DFT results

Zr-Pd-Al compound Zr2PdAl3 (#166) / r²SCAN (remark: doubtful) / (ρλ)_ab 22.13 10⁻¹⁶ Ω m²
GeO4Si (#1), under 6 GPa pressure / HSE / softest optical mode frequency at q = 0 (negative if unstable) 81.03 cm⁻¹